Task: estimate the PBE0-D3(BJ) result for gaseous Pt(dmae)2 (dmae: 2-dimethylaminoethoxo).
Answer: Pt-O bond length (central atom to ligand) 2.004 Å, Pt-N bond length (central atom to ligand) 2.047 Å, partial charge on the central Pt from IAO population analysis 0.67 e and Bader charge of the central Pt atom 0.77 e

Task: estimate the ωB97X-D3(BJ) result for an intermediate of the gas-phase ligand exchange Pt(acac)2 + Si2H6 → PtH(acac) + CH3C(O)CHC(CH3)OSiH2SiH3 (singlet, whose only reacting bonds are the old Pt-O and the new Pt-H; acac: acetylacetonate).
Answer: length of the Pt–O bond that is cleaved in the reaction 1.99 Å, Pt-O Mayer bond order (bond broken by the reaction) 0.86, length of the Si–H bond that is cleaved in the reaction 2.57 Å, Si-H Mayer bond order (bond broken by the reaction) 0.09, separation of the platinum and hydrogen atoms between which the reaction forms a bond 1.54 Å and MBO of the Pt–H bond that forms in the reaction 0.87

Task: estimate the ωB97X-D3(BJ) result for gaseous Pt(OH) (name: hydroxoplatinum).
Answer: internuclear separation R(Pt–O) 1.875 Å

Q: What does ωB97X-D3(BJ) give for the gas-phase conversion of PtCl2(CO)2 to Pt(HCOO)Cl(CO)2 via protonolysis by HCOOH with release of HCl?
A: The Pt-O distance (new bond, first product) is 2.01 Å, the Pt–O Mayer bond order in the first product (new bond) is 0.57, the Pt Hirshfeld charge (first product) is 0.37 e, the distance between the newly bonded H and Cl atoms in the second product is 1.28 Å and the Mayer bond order (MBO) of the newly formed H–Cl bond in the second product is 0.99.